{"formula": "K3TeF", "sg": "Pm-3m", "xc": "GW (G0W0@LDA)", "calculated smallest direct gap [eV]": 3.899}
{"formula": "Pt7Al", "sg": "Fm-3m", "case": "at 2 GPa", "xc": "MS0", "remark": "doubtful", "mean density of states in a window of roughly ±0.2 eV centred on EF [states/eV per atom]": 0.983}
{"formula": "gold gallium antimonide (Au4Ga3Sb3)", "sg": "No. 156", "xc": "PET-OMAD-S (machine-learned potential)", "E_f [eV per atom]": -0.12}
{"formula": "Cu-Mn-Ga compound Cu2MnGa", "sg": "No. 225", "xc": "r²SCAN-L", "net magnetization [μB per atom]": 0.93}
{"formula": "Ni-Au-In compound Ni2AuIn", "sg": "No. 123", "xc": "PET-OMat-S (machine-learned potential)", "E_f [eV per atom]": -0.11}
{"formula": "Ni-Ag-Pd-In compound NiAgPd2In2", "sg": "No. 156", "case": "-1% biaxial strain in the (11-20) plane", "xc": "r2SCAN meta-GGA", "mean density of states in a window of roughly ±0.2 eV centred on EF [states/eV per atom]": 0.415, "energy relative to the unstrained structure [meV atom⁻¹]": 2.219, "mean in-plane stress (negative in compression) [GPa]": -2.284}
{"formula": "MgFeIr", "sg": "Imma", "case": "spins up-down-up-down", "xc": "DFT (PBEsol)", "mean nearest-neighbour distance [angstrom]": 2.570}
{"formula": "Mg2AlO4", "sg": "I4/mmm", "xc": "r²SCAN+D3(BJ)", "remark": "doubtful: it includes the strain energy of another functional's geometry", "E_f [eV per atom]": -2.57}
{"formula": "bcc niobium metal", "case": "-2% uniaxial strain along [001]", "xc": "ADP (force field)", "energy relative to the unstrained structure [meV atom⁻¹]": 3.559, "applied uniaxial stress (σ > 0 for tension) [GPa]": -3.053}
{"formula": "RhPdIn2", "sg": "P4/mmm", "case": "started as P4/mmm (form 1)", "xc": "HISS", "volume [Å3/atom]": 16.7}
{"formula": "InAl4P4N", "sg": "No. 44", "xc": "GFN1-xTB (tight binding)", "volume [Å3/atom]": 20.5}
{"formula": "gold copper gallium sulfide (AuCu2GaS4)", "sg": "No. 40", "xc": "PET-OMAD-S (machine-learned potential)", "isotropic aggregate VS [km s⁻¹]": 1.866, "ΘD (elastic) [K]": 236.9}
{"formula": "Pb3ZnSeTe3", "sg": "No. 156", "xc": "DFT-LDA", "orientationally averaged effective hole mass (harmonic average) [m_e]": 0.429, "median photon energy of the optical transitions [eV]": 3.257}
{"formula": "WMo2S4Se2", "sg": "No. 156", "xc": "HSE06+D3(BJ)", "calculated smallest direct gap [eV]": 1.072}
{"formula": "Ru-Co-Ni compound RuCo2Ni", "sg": "No. 8", "xc": "PBEsol+DMFT", "largest screened d-shell local moment in the paramagnetic phase [μ_B]": 0.603, "largest instantaneous d-electron local moment [μ_B]": 1.588, "mass enhancement m*/m": 1.839}
{"formula": "Zr-Ta-Cr compound Zr3TaCr8", "sg": "No. 160", "xc": "HSE06 hybrid DFT", "volume [Å3/atom]": 14.4}